According to PBE0-D3(BJ)/SMD//B3LYP-D4 with no outer waters, the aqueous equilibrium [SiO2(C2H3O2)(OH)]²⁻ + C2H4O2 + H2O ⇌ [Si(C2H3O2)2(OH)4]²⁻ (ligand, in any protonation state: acetate) (remark: not checked against measurements, and ωB97M-V/SMD's mean absolute error on binding constants is 8.1 log units) has a common logarithm of the reaction equilibrium constant at 25 °C of 3.3.

According to HSE06, amorphous indium gallium zinc oxide (In:Ga:Zn = 2:1:1 in atomic ratio) with interstitial hydrogen (average over samples) (remark: a learned potential made the glass; not checked against measurements; the RPA puts such levels lower in energy) has a thermodynamic transition level (+1/-1) below E_C (most favorable site per charge state, only hydride configurations at q = -1) of -1.02 eV.